Simulation summary

DFT-r2SCAN predicts that a (110)-oriented surface of Al2CS in I-42d (8.9 Å film) has an electron affinity of 3.8 eV.

DFT-HSE06 gives a (100)-oriented surface of TaCaNO2 in I4/mcm (8.1 Å film) an electron affinity of 2.9 eV.

r2SCAN-L predicts that a (010)-oriented surface of Ga2CaSr2Ge2 in Immm (9.2 Å film) has an average DOS within approximately ±0.2 eV of the Fermi level of 0.538 states/eV per atom.

HISS gives the (100) surface of Zr3GaO in Cmcm (6.9 Å film) an electron work function of 3.0 eV.

DFT-r2SCAN gives the point defect Xe(i)⁰ in HfCu2SSe2 in P-1 (24-atom cell) (remark: doubtful) a calculated widest band gap in the vicinity of the Fermi level of 0.404 eV.

DFT-PBEsol predicts that a (10-11)-oriented surface of Mn2MgF6 in R-3 (9.2 Å film) has an electron affinity of 3.1 eV.

DFT-r2SCAN gives the point defect Ta(Mo) in MoTi3Si4 in Pmmm (1 in 4) an average DOS within approximately ±0.4 eV of the Fermi level of 0.563 states/eV per atom.

DFT-HSE06 gives a (001)-oriented surface of rock-salt YSb in Fm-3m (12.2 Å film) (remark: doubtful: it includes the strain energy of another functional's geometry) a surface energy of 0.6 J/m2.

DFT-r2SCAN predicts that a (010)-oriented surface of MnAgO4 in P2_1/c (12.5 Å film) has a calculated energy gap of 0.9 eV.

DFT-PBEsol gives Cu3AsTe4 in Pmn21 (remark: without LO-TO splitting) a maximum zone-center phonon frequency (no LO-TO splitting) of 200 1/cm.

DFT-r2SCAN gives MoZr3C2N2 in Cm an atomic volume of 12 Å^3/atom.

vdW-DF2 gives a (100)-oriented surface of CuAsSe in Pnma (11.6 Å film) a calculated energy gap of 0.0 eV.

WC gives Al3MnY3SiGe in P-6 a magnetic moment per atom of 0.2 μ_B/atom.

WC gives Sr2ZnAsBi in Cmc21 (remark: doubtful: the gap is so narrow that the bands may be inverted) an effective mass of electrons of 0.46 m₀.

DFT-r2SCAN predicts that a (100)-oriented surface of CuRh2Mo in I4/mmm (7.7 Å film) has an electron work function of 4.8 eV.

r2SCAN+rVV10 predicts that BiMnS2Br in C2/m (remark: not the ground state) has a magnetic moment per atom of 1.0 μ_B/atom.

HSE12 predicts that AlAu2Ag4Cu2 in Cm has a calculated energy gap of 0.0 eV.

vdW-DF2 gives a (110) film of Sr2Ni3 (about 9 Å thick, with Ca for the outermost Sr) an average DOS within approximately ±0.2 eV of the Fermi level of 0.891 states/eV per atom.

r2SCAN-L gives the point defect Sn(Bi) in Mn2InBiO6 in R3 (1 in 4) a calculated gap between the highest occupied and lowest unoccupied levels of 0.000 eV.

DFT-PBEsol gives InCo4S8 in F-43m a ν_VRH of 0.392, a longitudinal wave speed cL in a polycrystal of 4.852 km s⁻¹, a polycrystalline transverse sound velocity of 2.046 km s⁻¹ and a Debye temperature ΘD from the average sound velocity of 267.0 K.

DFT-r2SCAN gives TaTiAl2 in P4/mmm an average DOS within approximately ±0.4 eV of the Fermi level of 0.605 states/eV per atom.

MS2 gives NbC2 in P6_3/mmc a calculated energy gap of 0.0 eV.

DFT-PBEsol gives the point defect v(In)⁰ in AlGa2InSb4 in P-42m (32-atom cell, from the pure elements) an energy of formation of 2.2 eV.

DFT (LDA) gives a (101)-oriented surface of SnNa4Se4 in P-42_1c (10.8 Å film) a VBM depth below vacuum of 4.6 eV.